r²SCAN gives AgBaSr (C2/m, #12) an electronic DOS g(E<sub>F</sub>) of 0.83 per eV per atom and a bare linear specific-heat coefficient γ<sub>b</sub> of 5.85 mJ/(mol K²).

r²SCAN gives CePPd (P6<sub>3</sub>/mmc, #194) an electronic DOS g(E<sub>F</sub>) of 0.27 per eV per atom and a bare linear specific-heat coefficient γ<sub>b</sub> of 1.89 mJ/(mol K²).

r2SCAN+rVV10 predicts that Cs3O (P63/mcm) has an electronic DOS g(E<sub>F</sub>) of 0.29 per eV per atom and a bare linear specific-heat coefficient γ<sub>b</sub> of 2.76 mJ/(mol K²).

r²SCAN gives CoRbS<sub>3</sub>U (Cmcm, #63) an electronic DOS g(E<sub>F</sub>) of 0.26 per eV per atom and a bare linear specific-heat coefficient γ<sub>b</sub> of 3.66 mJ/(mol K²).

r2SCAN+rVV10 predicts that Ba<sub>6</sub>O<sub>2</sub>Rh (C2/m, #12) has an electronic DOS g(E<sub>F</sub>) of 0.43 per eV per atom and a bare linear specific-heat coefficient γ<sub>b</sub> of 9.00 mJ/(mol K²).

r²SCAN gives AgSr<sub>5</sub> (P4/mmm, #123) an electronic DOS g(E<sub>F</sub>) of 0.35 per eV per atom and a bare linear specific-heat coefficient γ<sub>b</sub> of 5.04 mJ/(mol K²).

r²SCAN predicts that Sr<sub>3</sub>Zn (P4/mmm, #123) has an electronic DOS g(E<sub>F</sub>) of 0.58 per eV per atom and a bare linear specific-heat coefficient γ<sub>b</sub> of 5.48 mJ/(mol K²).

r²SCAN gives Zr4CS (C2/m) an electronic DOS g(E<sub>F</sub>) of 0.41 per eV per atom and a bare linear specific-heat coefficient γ<sub>b</sub> of 5.76 mJ/(mol K²).